[harmonic transition-state theory on RPBE//rev-vdW-DF2] surface reaction NH3* + I* ⟶ NH2* + HI* on the Rh(111) slab (remark: only an estimate, as no saddle converged): base-10 logarithm of the per-site forward rate constant in s⁻¹ at 200 °C and unit coverages = -13.0, base-10 logarithm of the per-site forward rate constant in s⁻¹ at 300 °C and unit coverages = -8.4, base-10 logarithm of the per-site forward rate constant in s⁻¹ at 400 °C and unit coverages = -5.2, log₁₀(k_−1/s⁻¹), reverse step, per site with θ = 1 for each reacting adsorbate, T = 300 °C = 8.7
[harmonic transition-state theory on rev-vdW-DF2] reaction Mo((CH3)3CNH)(NH3)* → Mo((CH3)3CNH2)(NH2)* on Mo/N-terminated β-Mo2N(001) (remark: this method missed its lab check on barriers; the program warned about an electronic state; further bonds break past the saddle): log10 of the forward rate constant in s⁻¹ at 200 °C = 2.2, log10 of the forward rate constant in s⁻¹ at 300 °C = 4.0, log10 of the forward rate constant in s⁻¹ at 400 °C = 5.3, decadic logarithm of the backward rate coefficient in s⁻¹ at 300 °C = 3.6
[harmonic transition-state theory on optB88-vdW//rev-vdW-DF2] H-transfer step from adsorbed N(CH3)3 to the Ru(0001) surface, N(CH3)3* → CH3N(CH2)CH3* + H* (remark: the same calculation in rev-vdW-DF2 missed its lab check on barriers): log10 of the forward rate constant in s⁻¹ at 200 °C = 6.2, log10 of the forward rate constant in s⁻¹ at 300 °C = 7.4, log10 of the forward rate constant in s⁻¹ at 400 °C = 8.2, log₁₀(k_−1/s⁻¹), reverse step, per site with θ = 1 for each reacting adsorbate, T = 300 °C = 4.4, base-10 logarithm of the reactive sticking coefficient at 300 °C = 0.0
[harmonic transition-state theory on r²SCAN+rVV10//rev-vdW-DF2] surface reaction SiH3N(CH3)2_ads → SiH2N(CH3)2_ads + H_ads on NiSi(111), Ni/Si termination (remark: the same calculation in rev-vdW-DF2 missed its lab check on barriers; the saddle has no imaginary mode on a rigid slab; it probably has a faster way to split; the saddle is mainly another motion than the bond's breaking): log10 of the forward rate constant in s⁻¹ at 200 °C = 11.7, log10 of the forward rate constant in s⁻¹ at 300 °C = 11.8, log10 of the forward rate constant in s⁻¹ at 400 °C = 11.8, log₁₀(k_−1/s⁻¹), reverse step, per site with θ = 1 for each reacting adsorbate, T = 300 °C = 0.4, base-10 logarithm of the reactive sticking coefficient at 300 °C = 0.0
[harmonic transition-state theory on rev-vdW-DF2] cyclo[CCCH(O)CHCHCH]_ads → cyclo[CCCCH(O)CHCH]_ads + H_ads at the molybdenum (321) surface (remark: this method missed its lab check on barriers): log10 of the forward rate constant in s⁻¹ at 200 °C = 4.7, log10 of the forward rate constant in s⁻¹ at 300 °C = 6.2, log10 of the forward rate constant in s⁻¹ at 400 °C = 7.2, log₁₀(k_−1/s⁻¹), reverse step, per site with θ = 1 for each reacting adsorbate, T = 300 °C = 4.9
[harmonic transition-state theory on RPBE//rev-vdW-DF2] CH3C(CH)CH2(a) → CH3CCH2(a) + CH(a), TiN(100), N/Ti termination: log10 of the forward rate constant in s⁻¹ at 200 °C = -8.3, log10 of the forward rate constant in s⁻¹ at 300 °C = -4.6, log10 of the forward rate constant in s⁻¹ at 400 °C = -2.1, log₁₀(k_−1/s⁻¹), reverse step, per site with θ = 1 for each reacting adsorbate, T = 300 °C = 6.2
[harmonic transition-state theory on r²SCAN+rVV10//rev-vdW-DF2] the reaction Ir(cyclo[CCH2CH2CHCHCH2CH2CH])* → Ir* + cyclo[CCH2CH2CHCHCH2CH2CH]* on Ir(111) precovered with 3.9 C per nm², 1.03 nm² cell (remark: the same calculation in rev-vdW-DF2 missed its lab check on clean surfaces' barriers; the layer rearranges into a higher form than its reference, and a lower one may exist; the search may have missed a lower arrangement of the layer; a lower path may have been missed; DFT didn't follow the whole path): log10 of the forward rate constant in s⁻¹ at 200 °C = -11.3, log10 of the forward rate constant in s⁻¹ at 300 °C = -7.1, log10 of the forward rate constant in s⁻¹ at 400 °C = -4.1, log₁₀(k_−1/s⁻¹), reverse step, per site with θ = 1 for each reacting adsorbate, T = 300 °C = 6.9
[harmonic transition-state theory on RPBE//rev-vdW-DF2] surface reaction CH2NH2_ads → CH2NH_ads + H_ads on Al3Sc(111), Al/Sc termination: log10 of the forward rate constant in s⁻¹ at 200 °C = 1.2, log10 of the forward rate constant in s⁻¹ at 300 °C = 3.2, log10 of the forward rate constant in s⁻¹ at 400 °C = 4.6, log₁₀(k_−1/s⁻¹), reverse step, per site with θ = 1 for each reacting adsorbate, T = 300 °C = -0.8
[harmonic transition-state theory on r²SCAN+rVV10//rev-vdW-DF2] NH* → H* + N* on Si-terminated NiSi2(111) (remark: the same calculation in rev-vdW-DF2 missed its lab check on barriers): log10 of the forward rate constant in s⁻¹ at 200 °C = 0.7, log10 of the forward rate constant in s⁻¹ at 300 °C = 2.9, log10 of the forward rate constant in s⁻¹ at 400 °C = 4.4, log₁₀(k_−1/s⁻¹), reverse step, per site with θ = 1 for each reacting adsorbate, T = 300 °C = 8.6
[harmonic transition-state theory on RPBE//rev-vdW-DF2] H-transfer step from adsorbed CH2CHC to the Ni(111) surface, CH2CHC* → CHCHC* + H*: log10 of the forward rate constant in s⁻¹ at 200 °C = 7.0, log10 of the forward rate constant in s⁻¹ at 300 °C = 8.1, log10 of the forward rate constant in s⁻¹ at 400 °C = 8.8, log₁₀(k_−1/s⁻¹), reverse step, per site with θ = 1 for each reacting adsorbate, T = 300 °C = 8.3
[harmonic transition-state theory on RPBE//rev-vdW-DF2] Ta(CH3)2(ads) → Ta(CH2)(CH3)(ads) + H(ads) on Si-terminated TaSi2(10-12) (remark: the barrier may be too low, as DFT didn't follow the whole path): log10 of the forward rate constant in s⁻¹ at 200 °C = 5.7, log10 of the forward rate constant in s⁻¹ at 300 °C = 7.0, log10 of the forward rate constant in s⁻¹ at 400 °C = 8.0, log₁₀(k_−1/s⁻¹), reverse step, per site with θ = 1 for each reacting adsorbate, T = 300 °C = 4.0
[harmonic transition-state theory on rev-vdW-DF2] reaction Ni(tmeda)(CH3)Cl* + H* → Ni(tmeda)Cl* + CH4* on Al/Ni-terminated NiAl(110), tmeda: tetramethylethylenediamine (remark: this method missed its lab check on barriers; a bond is so stretched that an adsorbate may be little more than its pieces; a lower minimum lies just before the saddle): base-10 logarithm of the per-site forward rate constant in s⁻¹ at 200 °C and unit coverages = 13.0, base-10 logarithm of the per-site forward rate constant in s⁻¹ at 300 °C and unit coverages = 13.1, base-10 logarithm of the per-site forward rate constant in s⁻¹ at 400 °C and unit coverages = 13.1
[harmonic transition-state theory on rev-vdW-DF2] SiClF3(ads) → SiClF2(ads) + F(ads) on C54-TiSi2(131) (Si/Ti termination, a < b < c) (remark: this method missed its lab check on barriers; DFT didn't follow the whole path): log10 of the forward rate constant in s⁻¹ at 200 °C = 9.8, log10 of the forward rate constant in s⁻¹ at 300 °C = 10.3, log10 of the forward rate constant in s⁻¹ at 400 °C = 10.6, log₁₀(k_−1/s⁻¹), reverse step, per site with θ = 1 for each reacting adsorbate, T = 300 °C = -5.8, base-10 logarithm of the reactive sticking coefficient at 300 °C = -1.0
[harmonic transition-state theory on RPBE//rev-vdW-DF2] surface reaction SiCl4* → SiCl3* + Cl* on the Si-terminated IrSi(011) surface (axes b < a < c) (remark: the reactant is unbound in this method, so this means little): log10 of the forward rate constant in s⁻¹ at 200 °C = 0.8, log10 of the forward rate constant in s⁻¹ at 300 °C = 2.9, log10 of the forward rate constant in s⁻¹ at 400 °C = 4.3